DFT results

Q: What does r2SCAN give for Pt_i diffusion in Ta4N5 in I4/m, no. 87?
A: The Bader charge on Pt at the saddle point is -0.14 e, the m_Pt at the TS is 0 μB, the saddle-point relaxation volume is 21.4 Å3 and the d_min(Pt-N) at the TS is 1.93 Å.

Q: What does r2SCAN give for amorphous Al2O3 with one added Pt atom (q = +1, ensemble mean over amorphous models, lowest-energy site in each) (remark: a learned potential made the glass)?
A: The Bader charge of Pt is 0.28 e and the spin moment of the whole cell (N↑ − N↓) is 1 μB.

Q: What does r2SCAN give for one added atom of platinum in iridium monosilicide in Pnma, no. 62 (Ir-site kick-out, with the displaced Ir kept in the cell)?
A: The Bader charge on Pt is -0.76 e, the local magnetic moment on Pt is 0 μB, the relaxation volume is 20.6 Å3, the nearest Pt–Si separation is 2.43 Å and the nearest Pt–Ir separation is 2.77 Å.

Task: estimate the r²SCAN on r²SCAN+rVV10 geometries result for a surface Pt atom (bonded to 9 Pt, and to Al of the adsorbate; 0.1 Å above the adsorbate-free surface's top heavy atom; one of 3 alike) beside reacted AlMe3 (split into CH3Al (on Pt) and 2 × CH3 (on Pt)) on bare Pt(111) (coverage 0.94 per nm²) (remark: other products may be lower).
Answer: ground-state q_Bader(Pt) -0.46 e and QTAIM charge of Pt in the presence of the core hole, including the hole's charge -0.33 e

Task: estimate the r2SCAN result for Pt on N's site in VN in P-6m2.
Answer: Bader charge on Pt -0.85 e, local magnetic moment on Pt 0 μB, relaxation volume 17.3 Å3, nearest Pt–V separation 2.21 Å and nearest Pt–N separation 2.30 Å

Q: What does r2SCAN give for a Pt-on-Ni substitution in dinickel silicide in Pnma, no. 62 (most stable of the symmetry-inequivalent sites)?
A: The Bader charge on Pt is -1.14 e, the local magnetic moment on Pt is 0 μB, the relaxation volume is 6.4 Å3, the nearest Pt–Si separation is 2.41 Å and the nearest Pt–Ni separation is 2.60 Å.

Q: What does r2SCAN give for a Pt-on-Ni substitution in trinickel silicide in Pm-3m, no. 221?
A: The Bader charge on Pt is -1.09 e, the local magnetic moment on Pt is 0.01 μB, the relaxation volume is 6.4 Å3, the nearest Pt–Si separation is 2.52 Å and the nearest Pt–Ni separation is 2.52 Å.